Computed values

Within ωB97M-V//r2SCAN+rVV10 with a CCSD(T) cluster correction, the reaction SiH4(g) + Cl* → H* + SiH3Cl(g) (exchange with a surface group; the two bonds swap partners) at a surface Si atom on (2×1) phase of Cl-covered Si(001) (2.36 nm² slab cell) (remark: not checked against measurements) is found to have an adsorption energy before reaction (negative if bound) of -0.15 eV, a reaction energy ΔE, separated reactants → separated products of -0.03 eV and an E(adsorbed products) − E(separated reactants), before desorption of -0.08 eV.
The reaction O-H* + TiBr4 → O-TiBr3* + HBr (first ligand exchange) on α-cristobalite SiO2(101) with a single-silanol density of 4.9 nm⁻² (periodic cell with a 1.63 nm² cross section) was studied in rev-vdW-DF2//r2SCAN+rVV10 (remark: not checked against measurements), where its reactant adsorption energy (negative if bound) equals -0.58 eV, its overall reaction energy ΔE (isolated reactants → isolated products) equals -0.21 eV, its energy of reaction with all products still adsorbed, relative to the isolated reactants equals -0.59 eV and its desorption energy of the gas-phase product equals 0.38 eV.